Simulation summary

PBE0@PBE run on HfSnS4 in I41/a, (110) surface, 4.4 Å film finished: ionization potential = 7.0 eV
PW91 run on hexagonal H4NF in P63mc, (10-10) surface plane, 11.3 Å thick finished: ionization potential = 6.8 eV
r2SCAN run on H2Al2SO3, neutral O-site vacancy (VO) (site 3 of 3) in a sheet, calculated in a cell of 32 atoms (remark: doubtful) finished: ionization potential = 3.1 eV
PBEsol run on γ-CuBr, (110) surface plane, 7.9 Å thick (remark: doubtful: the cells may differ in a second way, such as a distortion that only some of them made, so their differences needn't come from the stated change) finished: ionization potential = 5.3 eV